Calculated properties

## Mo2RhNi (Pmmm, orthorhombic), (110) surface, film 8.8 angstroms in thickness
TASK results
workfunction: 4.47 eV

## Mg3Y3AuCu2 (P-62m, hexagonal), (10-10) surface, film 12.8 angstroms in thickness
HSE12 results
workfunction: 3.06 eV

## Y2CuTe (Cmcm, orthorhombic), (110) surface, film 7.9 angstroms in thickness
hybrid DFT (HSE06) results
workfunction: 2.97 eV

## Ti4N5 (I4/m, tetragonal), (100) surface, film 9.9 angstroms in thickness
optB88-vdW results
workfunction: 3.48 eV